First-principles data

[PBEsol on HSE06 geometries] MgO (magnesium oxide), Hg(Mg) defect, charge +2, spin 1, about Oh symmetry, nucleus: Mg with 6 O at 2.03 to 2.13 Å, 4.29 Å from the atom with the most spin, mean of 6 alike: C_Q(²⁵Mg) = 1.59 MHz, atomic spin population (Voronoi partitioning) = 0.007 electrons
[DD-PBE0 on HSE06 geometries] GaN (gallium nitride), (Mg(Ga)–P(N)) defect complex, charge 0, spin 1/2, about C3v symmetry, nucleus: Mg with 3 N at 1.99 Å and 1 P at 2.49 Å, part of the defect, 2.49 Å from the atom with the most spin: C_Q(²⁵Mg) = 22.6 MHz, atomic spin population (Voronoi partitioning) = 0.052 electrons
[r2SCAN on HSE06 geometries] 4H-SiC, (Mg(Si)–Si(C)) defect complex, 4H polytype, charge +3, spin 1/2, on the quasi-cubic site of C and the quasi-cubic site of Si, about Cs symmetry, nucleus: Mg with 3 C at 2.15 to 2.52 Å and 3 Si at 2.37 to 2.39 Å, part of the defect, 2.37 Å from the atom with the most spin (remark: the sign means little, as η is near 1): C_Q(²⁵Mg) = -17.4 MHz
[r2SCAN on HSE06 geometries] h-BN, Mg(B) defect, at the measured lattice, charge 0, spin 1/2, about C1 symmetry, nucleus: Mg with 4 N at 1.90 to 2.17 Å, part of the defect, 1.99 Å from the atom with the most spin: C_Q(²⁵Mg) = 10.4 MHz, atomic spin population (Voronoi partitioning) = 0.003 electrons
[PBEsol on HSE06 geometries] beta-Ga2O3, (Mg(Ga)–N(O)) defect complex, charge +3, spin 1/2, on the O site with 3 Ga at a mean 1.91 Å and the Ga site with 6 O at a mean 2.00 Å, about C1 symmetry, nucleus: Mg with 5 O at 1.93 to 2.17 Å, part of the defect, 2.62 Å from the atom with the most spin (remark: the sign means little, as η is near 1): C_Q(²⁵Mg) = -11.6 MHz